{"compound": "Ag6 Mo10 O33", "space_group": "P-1, no. 2", "method": "PBE", "remark": "it relaxed far from the starting structure", "ε(0)": 17, "measured": "static permittivity = 14 (ceramic, microwave, sintered at 500 C)"}
{"compound": "Ba2 In1 Sm1 Te5", "space_group": "Cmc2₁, no. 36", "method": "optB86b-vdW", "ΔEf [eV atom⁻¹]": -1.3}
{"compound": "1:2 ordered perovskite barium magnesium niobate", "method": "r²SCAN+D3", "ΔEf [eV atom⁻¹]": -3.3}
{"compound": "Eu1 Ge1 K1 S4", "space_group": "P2₁, no. 4", "method": "r2SCAN", "remark": "without LO-TO splitting", "highest Γ-point phonon frequency [cm^-1]": 405}
{"compound": "vanadium (V)", "space_group": "Im-3m, no. 229", "method": "BLYP", "magnetic moment per atom [μB/atom]": 0.0}
{"compound": "thallium chloride (TlCl)", "space_group": "Pm-3m, no. 221", "method": "r2SCAN", "ΔEf [eV atom⁻¹]": -1.2, "measured": "formation enthalpy = -204.1 kJ/mol (298 K)"}
{"compound": "scheelite lithium lutetium fluoride", "method": "r²SCAN0", "calculated smallest valence-to-conduction band separation at the same k-point [eV]": 11.43, "measured": "band gap = 11.0 eV (scheelite)"}
{"compound": "Ba4 Cu3 Ge20", "space_group": "Pm-3n, no. 223", "method": "B3LYP", "ΔEf [eV atom⁻¹]": -0.3}